AlGa2PAs2 in No. 44 was studied in r2SCAN+D3(BJ), where its calculated Eg equals 1.65 eV.
SrCaGe in F-43m was studied in HSE06, where its calculated Eg equals 0.92 eV.
LuNa3Cl6 in No. 148 was studied in r2SCAN, where its calculated Eg equals 6.23 eV.
PdNi4 in I4/mmm was studied in HISS, where its calculated Eg equals 0.00 eV.
Within HSE06, a film with its surfaces parallel to the (001) planes of InCu5Au6 (slab thickness ca. 13 Å, Miller indices {110} in the underlying cubic lattice, Pt substitution at the outermost Au positions) is found to have a calculated Eg of 0.00 eV.
ordered CaTlSBr0.5Cl0.5 in No. 6 was studied in r2SCANh, where its calculated Eg equals 3.28 eV.
Within HSE06, the (010) surface of CuSnBiTe3 in P21/m (8.5 Å film) is found to have a calculated Eg of 1.19 eV.
Within HSE06, the (101) facet of W5Ta4 in No. 139 (6.1-Å-thick slab) is found to have a calculated Eg of 0.00 eV.